- CdI2 bilayer (space group No. 166): r2SCAN+rVV10 (remark: this method failed a lab check: normal stiffness) normal interface stiffness (K_nn) 32.9 GPa/nm
- bilayer BiSe2O5(OH): r2SCAN+rVV10 (remark: this method failed a lab check: normal stiffness) normal interface stiffness (K_nn) 59.7 GPa/nm
- bilayer CaHCl: r2SCAN+rVV10 (remark: this method failed a lab check: normal stiffness) normal interface stiffness (K_nn) 66.2 GPa/nm
- bilayer SiTe2: r2SCAN+rVV10 normal interface stiffness (K_nn) 46.3 GPa/nm, shear stiffness per unit area 12.2 GPa/nm, interlayer gap d_gap (nucleus to nucleus) 3.55 Å
- bilayer VO(OH)2: r2SCAN+rVV10 (remark: this method failed a lab check: normal stiffness) normal interface stiffness (K_nn) 259 GPa/nm
- bilayer Nb3GeTe6: r2SCAN+rVV10 normal interface stiffness (K_nn) 61.7 GPa/nm, shear stiffness per unit area 16.9 GPa/nm, interlayer gap d_gap (nucleus to nucleus) 3.31 Å